Calculated properties

## tetragonal MnRh₂O₆ (space group No. 136)
r2SCAN+U results
real part of the dielectric function at 633 nm: 8.8
dielectric loss factor ε″ at 633 nm wavelength: 9.0

## rhombohedral NaLi₃MnN₃ (space group No. 148)
r2SCAN results
magnitude of the Li quadrupole coupling constant: 0.134 MHz
highest pure quadrupole resonance frequency of lithium: 0.070 MHz
principal component of the electric field gradient at the manganese site: 3.78 ×10²¹ V/m²
electric field gradient asymmetry η at the manganese nucleus: 0.00
magnitude of the Mn quadrupole coupling constant: 30.2 MHz
highest pure quadrupole resonance frequency of manganese: 9.05 MHz

## tetragonal HfRuRhGe (space group No. 119)
r2SCAN results
N(EF) with SOC: 0.25 per eV per atom

## tetragonal Y₂Ni₃IrGe₄ (space group No. 115)
r2SCAN results
plasma energy ħω_p: 3.43 eV
root mean square (RMS) electron velocity on the Fermi surface: 4.00 ×10⁵ m/s
ρ·λ: 18.1 ×10⁻¹⁶ Ω m²
ωp,min: 2.76 eV
highest plasma frequency ωp in any direction: 3.72 eV
electrical resistivity times electron mean free path (ρ·λ) for transport along the best axis: 15.5 ×10⁻¹⁶ Ω m²